Simulation summary

Task: estimate the r²SCAN result for LiNiIn2 (Fm-3m).
Answer: share of sunlight that a flat surface absorbs 37 %, plasmonic quality −ε1/ε2 at 633 nm 0.00, reflectance at 633 nm 55 %, transmittance of daylight through a film 10 nm thick 15 %, contrast of the reflectance between polarisations at 633 nm 0 points and mean ε2 of the transitions between bands from 800 to 2500 nm 11.5

Q: What does r2SCAN+rVV10 give for CsTh2Se6 (cesium thorium selenide) (Immm)?
A: The density is 6.45 g/cm³, the energy above competing phases is -35 meV/atom, the cohesive energy is 5.01 eV/atom and the states at Fermi level is 0.08 per eV per atom.

Q: What does r²SCAN give for Na3Cu3P2 (sodium copper phosphide) (R-3m) (temperature: 300, doping: 20)?
A: The conductivity mass with 10²⁰ electrons per cm³ at 300 K is 0.30 mₑ, the complexity factor with 10²⁰ electrons per cm³ at 300 K is 7.2, the peak power factor with electrons at 300 K for 10 fs along the best axis is 22.6 μW/(cm K²), the conductivity mass with 10²⁰ holes per cm³ at 300 K is 0.67 mₑ, the complexity factor with 10²⁰ holes per cm³ at 300 K is 2.9 and the peak power factor with holes at 300 K for 10 fs along the best axis is 13.1 μW/(cm K²).

Task: estimate the r²SCAN result for La2SnS4 (lanthanum tin sulfide) (I-42d).
Answer: volume 24 Å³ per atom

Q: What does r2SCAN+rVV10 give for Ag2Te3 (silver telluride) (C2/c)?
A: The density is 7.27 g/cm³, the energy above competing phases is 37 meV/atom and the cohesive energy is 2.78 eV/atom.

Q: What does HSE06 give for Li4CuCl5 (P63mc)?
A: The calculated least direct gap is 3.79 eV.

Q: What does derived from r2SCAN and from harmonic phonons (PBEsol) give for Yb2O2(CN2) (P-3m1)?
A: The harmonic heat capacity per volume at 298 K by PBEsol is 2.34 MJ/(m³·K).

Task: estimate the r²SCAN result for Ba3W2O9 (barium tungsten oxide) (Cm) (spin-restricted).
Answer: density 7.68 g/cm³ and cohesive energy 6.32 eV/atom

Q: What does r2SCAN+rVV10 give for V3RhH (vanadium rhodium hydride) (P4_2/mmc)?
A: The formation energy is -0.3 eV per atom.

Task: estimate the r²SCAN result for LuHSe (P-6m2).
Answer: volume 16 Å³ per atom

Q: What does r²SCAN give for Li2Ge3ON4 (Cm)?
A: The volume is 11 Å³ per atom.

Q: What does r2SCAN+rVV10 give for Ra2LaI4Br3 (P2_1)?
A: The formation energy is -2.1 eV per atom.

Task: estimate the r2SCAN+rVV10 result for RbTe4 (rubidium telluride) (P2_1/c).
Answer: volume 38 Å³ per atom

Q: What does r²SCAN give for Nb3SbS6 (P6_3/mcm)?
A: The density is 4.84 g/cm³, the energy above competing phases is 18 meV/atom and the cohesive energy is 5.05 eV/atom.

Task: estimate the r2SCAN, quasi-harmonic to first order result for Li2B4O7 (LTB) (I4_1cd).
Answer: mean linear thermal expansion at 300 K by r2SCAN -1.4 10⁻⁶/K, mean linear thermal expansion from 300 to 1000 K by r2SCAN 0.2 10⁻⁶/K, mean Grüneisen parameter at 300 K by r2SCAN -0.070 and thermal pressure coefficient at 300 K by r2SCAN -0.16 MPa/K
Experimentally, Li2B4O7 (I41cd) has a linear thermal expansion coefficient of 11.1 10⁻⁶/K (single crystal, along a).

Q: What does r²SCAN give for Sr3GeN (Pm-3m)?
A: The width of the hyperbolic range of photon energy is 0.00 eV, the chroma C* is 13, the lightness L* is 51, the redness a* is -3, the yellowness b* is -13 and the least plasma energy over polarisations is 2.33 eV.

Task: estimate the r²SCAN result for Sb(SO4)F (Cc).
Answer: net magnetic moment 0.0 μB per atom

Task: estimate the GGA-PBEsol result for Hf2TaSi2 (P4/mbm).
Answer: volume 17 Å³ per atom

Task: estimate the r²SCAN result for Ni3CdH (Pm-3m).
Answer: largest atomic moment 0.29 μB, magnetisation 0.17 T, size of the spin polarisation at Fermi level 77 % and lead of parallel spins over the best other order 11 meV per magnetic atom

Q: What does HSE06 give for Cd2ZnTeO6 (R3)?
A: The calculated band gap is 2.6 eV.

Task: estimate the r2SCAN+rVV10 result for Cs3LiAuI5 (cesium lithium gold iodide) (P1).
Answer: calculated band gap 2.6 eV

Q: What does r2SCAN+rVV10 give for CrPS (Pmn2_1)?
A: The volume is 16 Å³ per atom.

Q: What does r²SCAN give for PbOsO3 (P-1)?
A: The calculated band gap is 0.3 eV.

Q: What does r2SCAN+rVV10 give for ilmenite-type NiMnO3 (R-3)?
A: The mean electron effective mass is 3.04 electron masses.

Q: What does a constant relaxation time in r2SCAN with spin-orbit coupling give for LiNbCl6 (lithium hexachloroniobate) (R-3) (temperature: 600, doping: 21)?
A: The Seebeck coefficient with 10²¹ electrons per cm³ at 600 K from the bands alone is -174 μV/K and the Seebeck coefficient with 10²¹ holes per cm³ at 600 K from the bands alone is 220 μV/K.

Q: What does r²SCAN give for intermetallic ReNiRu2 (Pmm2)?
A: The net magnetic moment is 0.0 μB per atom.

Q: What does GW (G0W0 from r2SCAN) give for HgGaBSe4 (Pc)?
A: The calculated band gap is 2.4 eV.

Task: estimate the r2SCAN+rVV10 result for Li3LuF6 (R3).
Answer: density 4.91 g/cm³, energy above competing phases 86 meV/atom and cohesive energy 5.10 eV/atom

Q: What does Boltzmann equation in PET-OMAD, on a structure that the potential relaxed and DFT didn't give for Ba2P7Br (P2_1/m) (temperature: 300)?
A: The share of the lattice thermal conductivity that is tunnelling between modes at 300 K by the Boltzmann equation in a learned potential is 12 %, the share of the heat-carrying phonons' scattering that is by four-phonon collisions at 300 K by the Boltzmann equation in a learned potential is 15 % and the free path beyond which half of the heat is carried at 300 K by the Boltzmann equation in a learned potential is 13.2 nm.

Q: What does GGA-PBEsol give for intermetallic ThHgPb (P4/nmm)?
A: The net magnetic moment is 0.0 μB per atom.

Q: What does r²SCAN give for Cs2ZrS2Cl2 (I4/mmm)?
A: The electronic permittivity is 4.79, the lowest optical vibration is -43 cm⁻¹, the highest vibration at Γ, with the longitudinal shift is 369 cm⁻¹, the largest principal refractive index is 2.38 and the largest principal Born charge of Zr is 9.10 e.

Task: estimate the r²SCAN result for Li5AgAs2 (lithium silver arsenide) (P-4m2).
Answer: mean electron effective mass 0.28 electron masses